Simulation summary

With harmonic transition-state theory on rev-vdW-DF2, we obtain for the loss of one H atom from adsorbed CH₃CH₂CH₃ to the Al/Sc-terminated Al₃Sc(111) surface, leaving CH₃CH₂CH₂* and H* (remark: this method missed its lab check on barriers) a log10 of the forward rate constant in s⁻¹ at 200 °C of -0.2, a log10 of the forward rate constant in s⁻¹ at 300 °C of 1.9, a log10 of the forward rate constant in s⁻¹ at 400 °C of 3.4, a log10 of the reverse reaction rate per site in s⁻¹ at unit coverages and 300 °C of 3.1 and a log10 of the reaction probability per gas-surface collision at 300 °C of -10.1.

With r2SCAN+rVV10, we obtain for the reaction MoCl5 → MoCl4* + Cl* at a full inhibitor layer of CF3COOH (bound by CF3COOH → C2OF3* + O* + ½ H2; 3.4 per nm²) on bare W(110) surface (1.48 nm² periodic slab model) (remark: not checked against measurements) a reaction energy to the adsorbed products, relative to the separated reactants of -1.42 eV.

Calculations on the reaction Hf(NMe2)4 → Hf(NMe2)3* + NMe2* (dissociative adsorption) on bare bixbyite In2O3(111) (1.78 nm² simulation cell) with r2SCAN+rVV10 (remark: this method missed its lab check on barriers; a higher saddle may lie on the way; the saddle covers only a later part of the step) yield a barrier height referenced to the adsorbed state of 0.95 eV, an ETS relative to separated reactants of -2.41 eV and an Ea,overall (largest energy increase from any state to a later one) of 0.95 eV.

With CCSD(T)//ωB97X-D3(BJ), we obtain for gaseous PbBr2 (name: lead dibromide) (remark: not checked against measurements) a vertical ionization energy of 9.77 eV, an ionization energy (adiabatic) of 9.39 eV, a vertical electron affinity of 1.61 eV, an EA_ad of 1.87 eV and an anion VDE of 1.99 eV.

With r2SCAN+rVV10, we obtain for polar orthorhombic (Pca21) Hf0.5Zr0.5O2 with In on 12.5% of the cation sites and Ta on 12.5% of the cation sites (stress-free, one quasi-random Hf12Zr12In4Ta4O64 cell, uniform polarization reversal with oxygen crossing the cation planes, through Pbcm) a volume per cation site (TS) of 32.68 Å³ and a calculated band gap (at the transition state) of 4.0 eV.

With RPBE//rev-vdW-DF2, we obtain for the reaction C2H5* → CH3* + CH2* on Si-terminated ZrSi2(021) (axes c < a < b) a forward barrier Ea,fwd, referenced to the adsorbed reactant of 2.32 eV.

With optB88-vdW//rev-vdW-DF2, we obtain for SiCl₃I on the Si-terminated C49-TiSi₂(021) surface (a < c < b) (remark: the same calculation in rev-vdW-DF2 missed its lab check) a ΔE_ads (negative for stable adsorption) of -0.55 eV and a formation energy with HCl(g), SiH₄(g), HI(g) and H₂(g) as reference species of -3.64 eV.

Calculations on Cl at the Rh(111)/TiN(111) coincidence interface with N-terminated TiN (interfacial solute density of one atom per 1.00 nm², 16:13 surface cells in coincidence at 13.9°, TiN side strained by -0.4% and -0.4%) with PBEsol (remark: the same calculation in r2SCAN missed its lab check; an idealized interface, with no sites tried inside the TiN) yield a Rice-Wang strengthening energy per solute atom (positive = strengthening, negative = embrittling), solute remaining on the Rh surface of -3.56 eV.

Calculations on the etch step *Ti + *OH + HCl(g) → *Ti-Cl + H2O(g) (HCl turning OH into H2O; once the site has reacted with 1 HCl) on bare rutile-phase TiO₂(110) slab (in-plane supercell area: 1.15 nm2) with rev-vdW-DF2//r2SCAN+rVV10 (remark: not checked against measurements; a better way to the gas may need less; sensitive to the slab's thickness) yield a desorption energy of the volatile product of 1.65 eV.

With transition-state theory on rev-vdW-DF2//r2SCAN+rVV10, we obtain for the reaction O-H* + SiCl4 → O-SiCl3* + HCl on amorphous SiO₂ surface bearing 4.1 OH groups per nm² (1.45 nm² periodic slab, gas held at 10 Pa) (remark: this method missed its lab check on sticking probabilities; one patch of a glass that a learned potential made; the adsorbed and transition states count from slightly different forms of the surface; the slab has a lower form) a log10 of the net rate per site in s⁻¹ at 150 °C, for this reaction in the absence of competing ones of -7.8, a log10 of the net rate per site in s⁻¹ at 250 °C, for this reaction in the absence of competing ones of -6.4, a log10 of the net rate per site in s⁻¹ at 350 °C, for this reaction in the absence of competing ones of -5.5 and a log10 of the net rate per site in s⁻¹ at 450 °C, for this reaction in the absence of competing ones of -4.7.

Calculations on a freestanding HfO₂ membrane with (010) faces and 6 cation layers, derived from the polar oIII polymorph (Pca2_1) (c as the polar axis, uptake of 1 HCl per surface in a 26 Å² cell) with HSE06 on r2SCAN+rVV10 geometries (remark: not checked against measurements; sensitive to the arrangement of H; the k-mesh can miss a band edge) yield an energy from the valence band maximum to the vacuum level (average of both surfaces) of 8.86 eV, a depth of the conduction band minimum below the vacuum level, averaged over both faces of 3.26 eV and a calculated band gap (counting any surface states) of 5.6 eV.

Calculations on interstitial H next to interstitial H in MgO (space group Fm-3m) (charge 0, C3v symmetry, local vibrational mode: the 3rd highest of 4, mainly a rattling of the whole H2 molecule, 2-fold degenerate) with PBEsol at r2SCAN's lattice (remark: the structure may be metastable in r2SCAN; the structure changed as it relaxed) yield a harmonic mode frequency ω (78-site supercell, Brillouin zone sampled at one point) of 1174 cm⁻¹.

With RPBE-D3//r2SCAN+rVV10, we obtain for GeH4 adsorbed on bare β-Ga2O3(010) (coverage 0.73 per nm², reacted: split into GeH3 (on O) and H (on Ga), 1 Ge-H bond opened) (remark: not checked against measurements; the surface is metastable, as it has a lower form; other products may be lower) a ΔE_ads, reactive, from the gas phase (exothermic < 0) of -1.35 eV.

With LAK on r2SCAN geometries, we obtain for β-Ga2O3 (C2/m) with Mo on 4.17% of the Ga sites (1.6×10²¹ cm⁻³) (periodic array of neutral dopants, site beside 6 O, at the undoped r2SCAN lattice, no spin-orbit coupling) (remark: not checked against measurements) a calculated mean energy of the lowest majority-spin impurity band in the gap (above the valence band edge) of 2.24 eV, a calculated bottom of the lowest majority-spin impurity band in the gap (above the valence band edge) of 2.20 eV, a calculated top of the lowest majority-spin impurity band in the gap (above the valence band edge) of 2.26 eV, an occupancy f of the lowest majority-spin impurity band (IB) in the gap of 100 %, a share on Mo of the lowest majority-spin impurity band in the gap of 82 % and a share on Mo's neighbors of the lowest majority-spin impurity band in the gap of 9 %.

Calculations on the reaction Si-CH3 + H2O → Si-OH + CH4 of one molecule with one Si-CH3 bond in organosilicate glass (SiCOH) with two methyl groups to three Si (modelled as Si27C18O45H54) (at one 1.84 Å bond picked as typical, with the attacked Si bonded to 3 O and 1 C, and the leaving C to 3 H and 1 Si at angles of 109°, 110° and 113° to the bond) with transition-state theory on r2SCAN+rVV10 (remark: not checked against measurements; the glass is a bond-switching model; may be several orders of magnitude too high; no tunnelling or back reaction) yield a log10 of the reaction rate constant k in s⁻¹ at 25 °C, starting from the molecular precursor state beside the bond of -22.5 and a log10 of the number of reactions per bond per second at 25 °C when equilibrated with the gas at 1 bar of -23.4.

Calculations on electron-impact cracking of SiH₃(OH) gas to SiH₂(OH)⁺ + H + 2e⁻ with B2GP-PLYP-D3(BJ)//ωB97X-D3(BJ) (remark: not checked against measurements) yield a reaction threshold energy from thermochemistry at 0 K of 11.08 eV.

Calculations on the gas-phase dissociative ionization e⁻ + IrMeCl3 → IrMeCl2 + Cl⁺ + 2 e⁻ with B2GP-PLYP-D3(BJ)//ωB97X-D3(BJ) (remark: not checked against measurements) yield a reaction threshold energy from thermochemistry at 0 K of 15.34 eV.

With ωB97M-V//ωB97X-D3(BJ), we obtain for gaseous Si(allyl)Me2 (name: (allyl)dimethylsilicon) (remark: not checked against measurements) an adiabatic EA with rearrangement of the anion of 0.95 eV.

Calculations on AlRu (space group Pm3̄m, cubic) (under uniaxial tension along [211], all other stress components relaxed) with r2SCAN (remark: run without spin, though a magnetic state lies lower at the highest stress) yield a transverse strain ε⊥ orthogonal to [011̄] and the load under an applied tensile strain of 1% of -0.2 %, a transverse strain ε⊥ orthogonal to [011̄] and the load under an applied tensile strain of 2.5% of -0.5 %, a transverse strain ε⊥ orthogonal to [011̄] and the load under an applied tensile strain of 5% of -0.9 %, a transverse strain ε⊥ orthogonal to [011̄] and the load under an applied tensile strain of 7.5% of -1.3 %, a transverse strain ε⊥ orthogonal to [011̄] and the load under an applied tensile strain of 10% of -1.7 % and a transverse strain ε⊥ orthogonal to [011̄] and the load under an applied tensile strain of 12.5% of -2.0 %.

Calculations on the gas-phase dissociative electron attachment e⁻ + Mo(CO)5(N2) → Mo(CO)5⁻ + N2 with ωB97M-V//ωB97X-D3(BJ) (remark: not checked against measurements) yield a reaction threshold energy from thermochemistry at 0 K of -1.00 eV.

Calculations on the initial uptake of bis(ethylcyclopentadienyl)ruthenium after the inhibitor benzaldehyde (100 Pa; a full layer wherever it stays) on clean Ru(0001) vs. a-Si₃N₄ bearing 4.3 NH₂/nm² and 4.3 NH/nm² (at 10 Pa precursor) with transition-state theory on r2SCAN+rVV10 (no better than guessing on published processes) (remark: this method missed its lab check on sticking probabilities; first steps on ideal surfaces, not a film's selectivity; one patch of a glass that a learned potential made; the slab has a lower form; this approach missed its lab check on selectivity; uptake on Ru(0001) is rough; uptake on Si3N4 is rough) yield a log10 uptake rate on Ru(0001) minus log10 uptake rate on Si₃N₄ at 150 °C of 7.6, a log10 uptake rate on Ru(0001) minus log10 uptake rate on Si₃N₄ at 250 °C of 6.1 and a log10 uptake rate on Ru(0001) minus log10 uptake rate on Si₃N₄ at 350 °C of 5.1.

Calculations on TiO₂:La (rutile, 2 La_Ti + 1 V_O in 8 f.u.) (lowest-energy configuration found, (110) film under 0% biaxial strain, space group P1, ideal rutile axes with a ≤ b) with r2SCAN+rVV10 (remark: not checked against measurements; the rutile cell is partly reconstructed; for one orientation of the dopants; undoped rutile TiO2 comes out much too soft; includes local shifts around the defects) yield an average Ti polar off-centering along a of 0.028 Å, a mean Ti polar displacement along the b axis of 0.021 Å, a c component of the average Ti polar displacement of 0.056 Å and an ionic polarization calculated from formal charges of 8.8 μC cm⁻².

Calculations on gaseous MoClBr4⁺ (singlet, cation of: tetrabromochloromolybdenum) with PBE0-D3(BJ)//ωB97X-D3(BJ) (remark: a ground state's spin is unsure) yield an electronic energy of the triplet state with respect to the singlet state of 0.26 eV.

Calculations on gaseous Si(CH2SiMe3)(OMe)3⁺ (doublet, in loosely held pieces, cation of: trimethoxy(trimethylsilylmethyl)silane) with ωB97X-D3(BJ) yield a q_Hirshfeld(central Si) of 0.57 e and a Hirshfeld spin population on the central Si atom of 0.01.